| compound | symmetry | functional | Young modulus [GPa] |
|---|---|---|---|
| CsRb₂SSe₃V | Pnma | r2SCAN+rVV10 | 26 |